Calculated properties

formula	method	d$_{TS}$(ad–Cu), shortest, lowest-barrier hop [Å]	adatom height at the transition state of the easiest hop, relative to the clean surface's outermost atom [Å]	Bader charge at the transition state for the most favourable hop [e]	absolute value of the Hirshfeld-projected spin moment on the adatom, easiest-hop TS [Bohr magnetons]
isolated Mo adatom on Cu(110) under 3% biaxial tensile strain	r²SCAN+rVV10	2.47	1.33	0.40	3.72